Computed values

Ni at the fcc Cu Σ9 (221)[1-10] symmetric tilt GB, one solute atom per 0.77 nm² | DFT (r2SCAN) (remark: not checked against measurements) | free surface segregation energy E_seg (bulk Cu substitutional reference, most stable site on either fracture surface, exothermic negative) 0.03 eV